Computed values

formula  space group  method  θ_CW [K]
MgCuGeO₄  Imma, #74  r2SCAN+U  37
VRuCaO₆  P3̄1c, #163  r2SCAN  -108
HfMnBr₆  P3̄1c, #163  r2SCAN+U+rVV10  -3.0
TcRbCsF₆  P3̄1c, #163  r2SCAN  -0.31
CsPb2TiCl8  P-1  r2SCAN+U+rVV10  -0.041
Na2CaVO(PO4)2  Pnma  r2SCAN+U  -0.28
InCo₂NaF₈  Cmmm, #65  r2SCAN+U  -11
CuGdCaSe₂S  Cmcm, #63  r2SCAN  -1.7